Calculations on a (1 0 0)-oriented surface of tetragonal AlGa3Ca (space group No. 107) (13.0 Å thick) with HSE06 hybrid DFT yield a density of states N(E) averaged over approximately EF ± 0.2 eV of 0.231 states/eV per atom.